{"formula": "C4O2Se4", "sg": "P21/c", "xc": "B3LYP", "calculated band gap Eg [eV]": 3.84}
{"formula": "MnTeS2", "sg": "R-3m", "case": "-1% biaxial strain in the (0001) plane", "xc": "r²SCAN-L", "magnetic moment per atom [μB per atom]": 0.50}
{"formula": "C18H12N2Se2", "sg": "P-1", "case": "pressure: 4 GPa", "xc": "rVV10", "density of states N(E) averaged over approximately EF ± 0.4 eV [states/eV per atom]": 0.056}
{"formula": "PbZn3S2Se2", "sg": "Cmm2", "xc": "HLE17", "me* [m0]": 0.34}
{"formula": "Ir3PtSi4Zr2", "sg": "P-4m2", "case": "same cell size and shape as Zr2PtNi3Si4", "xc": "vdW-DF2", "density of states N(E) averaged over approximately EF ± 0.2 eV [states/eV per atom]": 0.455}
{"formula": "C2N4O4Se3", "sg": "C2/c", "xc": "DFT (r2SCAN)", "directionally averaged hole effective mass (harmonic mean) [m0]": 4.801}
{"formula": "Br3Cl4Cs4ISn2", "sg": "Amm2", "xc": "rSCAN", "remark": "doubtful: it includes the strain energy of another functional's geometry", "heat of formation [eV/atom]": -1.68}
{"formula": "F4Gd3Se2", "sg": "I4/mmm", "case": "same cell size and shape as Gd3S2F4", "xc": "hybrid DFT (HSE06)", "density of states N(E) averaged over approximately EF ± 0.2 eV [states/eV per atom]": 0.184, "spin polarisation near the Fermi level [%]": 66.86, "largest on-site spin moment [Bohr magnetons]": 7.047}
{"formula": "AsNiO2", "sg": "P1", "case": "ferromagnetic", "xc": "AM05", "density of states N(E) averaged over approximately EF ± 0.4 eV [states/eV per atom]": 0.442, "spin polarisation near the Fermi level [%]": -36.34, "largest on-site spin moment [Bohr magnetons]": 1.172}
{"formula": "AgAuO2Sn", "sg": "C2/c", "case": "same cell size and shape as AgAuPbO2", "xc": "DFT (r2SCAN)", "average nearest-neighbour interatomic distance [Å]": 2.104, "⟨d⟩ from the Sn site to its 4 NNs [Å]": 2.282}
{"formula": "ordered Cd0.25Hg0.75Te", "sg": "Pmn21", "xc": "M06-SX", "calculated smallest direct gap [eV]": 0.460}
{"formula": "Ca2IrNi3P4", "sg": "P-4m2", "case": "pressure: 8 GPa", "xc": "DFT-PBEsol", "calculated band gap Eg [eV]": 0.00}